First-principles data

According to transition-state theory on optB88-vdW//r2SCAN+rVV10, the reaction C4H12NOSi* + H* → C4H13NOSi at a full inhibitor layer of bis(dimethylamino)dimethylsilane (bound by SiMe2(NMe2)2 + H* → SiC4H12N* + C2H7N; 2.0 per nm²) on native oxide of molybdenum, modeled as amorphous MoO3 with 4.1 OH per nm² (surface cell area 1.46 nm²) (remark: r2SCAN+rVV10 missed its lab check on layers' densities and losses; one patch of a glass that a learned potential made) has a Arrhenius activation energy of the forward reaction (250 °C) of 1.52 eV and a log10 of the rate constant of the forward reaction in s⁻¹ (250 °C) of -1.4.

At the transition-state theory on optB88-vdW//r2SCAN+rVV10 level, the reaction C3H9Si* → CH3* + C2H6Si* at a full inhibitor layer of (diethylamino)trimethylsilane (bound by SiMe3(NEt2) → C4H10N* + SiC3H9*; 1.3 per nm²) on bare Mo(110) (1.54 nm² cell) (remark: r2SCAN+rVV10 missed its lab check on layers' densities and losses; with estimated vibrations) shows a Arrhenius activation energy of the forward reaction (250 °C) of 0.46 eV, a log10 of the rate constant of the forward reaction in s⁻¹ (250 °C) of 8.6 and a log10 of the forward rate per site in s⁻¹, ignoring the reverse reaction (250 °C) of 8.6.

According to transition-state theory on rev-vdW-DF2//r2SCAN+rVV10, the reaction C6H17N2Si* → CH2* + C5H15N2Si* at a full inhibitor layer of bis(dimethylamino)dimethylsilane (bound by SiMe2(NMe2)2 → SiC6H17N2* + ½ H2; 0.7 per nm²) on clean Co(0001) (surface cell area 1.47 nm²) (remark: r2SCAN+rVV10 missed its lab check on layers' densities and losses; with estimated vibrations) has a Arrhenius activation energy of the forward reaction (250 °C) of 0.11 eV, a log10 of the rate constant of the forward reaction in s⁻¹ (250 °C) of 11.9 and a log10 of the forward rate per site in s⁻¹, ignoring the reverse reaction (250 °C) of 11.8.

According to transition-state theory on optB88-vdW//r2SCAN+rVV10, the reaction 2 PC6H6O3* → PC6H6O2* + PC6H5O3* + HO* at a full inhibitor layer of phenylphosphonic acid (bound by PhPO3H2 → PC6H6O3* + ½ H2; 4.7 per nm²) on bare Cu(111) (1.48 nm² cell) (remark: r2SCAN+rVV10 missed its lab check on layers' densities and losses; with estimated vibrations) has a Arrhenius activation energy of the forward reaction (250 °C) of 2.64 eV, a log10 of the rate constant of the forward reaction in s⁻¹ (250 °C) of -11.9 and a log10 of the forward rate per site in s⁻¹, ignoring the reverse reaction (250 °C) of -11.9.

At the transition-state theory on optB88-vdW//r2SCAN+rVV10 level, the reaction C3H7O* → C3H6 + OH* at a full inhibitor layer of isopropanol (bound by iPrOH → C3H7O* + ½ H2; 4.0 per nm²) on clean W(110) (surface cell area 1.48 nm²) (remark: r2SCAN+rVV10 missed its lab check on layers' densities and losses; with estimated vibrations) shows a Arrhenius activation energy of the forward reaction (250 °C) of 0.97 eV, a log10 of the rate constant of the forward reaction in s⁻¹ (250 °C) of 4.1, a log10 of the reverse rate constant in s⁻¹ (250 °C) of 7.6 and a log10 of the rate constant of desorption of the gaseous product in s⁻¹ (250 °C) of 12.8.

According to transition-state theory on r2SCAN+rVV10, the reaction 4 PC8H18O3* → P2C16H34O5* + PC8H19O3* + PC8H17O3* + H2O* at a full inhibitor layer of octylphosphonic acid (bound by OctPO3H2 → PC8H18O3* + ½ H2; 5.0 per nm²) on TiN(100) (clean surface) (surface cell area 1.78 nm²) (remark: this method missed its lab check on layers' densities and losses; a higher saddle may lie on the way; other bonds change too; the saddle may be that of another motion; with estimated vibrations) has a Arrhenius activation energy of the forward reaction (250 °C) of 2.08 eV, a log10 of the prefactor of the forward reaction in s⁻¹ (250 °C) of 13.4, a log10 of the rate constant of the forward reaction in s⁻¹ (250 °C) of -6.6 and a log10 of the forward rate per site in s⁻¹, ignoring the reverse reaction (250 °C) of -6.6.

At the transition-state theory on r2SCAN+rVV10 level, the reaction C3H9OSi* + H* → C3H10OSi at a full inhibitor layer of (dimethylamino)trimethylsilane (bound by SiMe3(NMe2) + H* → SiC3H9* + C2H7N; 2.8 per nm²) on wurtzite CoO(0001) with 5.7 bridging OH per nm² (a model of cobalt's native oxide) (1.40 nm² cell) (remark: this method missed its lab check on layers' densities and losses; the saddle may be that of another motion) shows a Arrhenius activation energy of the forward reaction (250 °C) of 1.41 eV, a log10 of the prefactor of the forward reaction in s⁻¹ (250 °C) of 13.6, a log10 of the rate constant of the forward reaction in s⁻¹ (250 °C) of 0.0 and a log10 of the reverse rate constant in s⁻¹ (250 °C) of 12.3.